First-principles data

monoclinic Al5BP6 (C2/m) / AM05 / formation energy from the elements: -0.13 eV per atom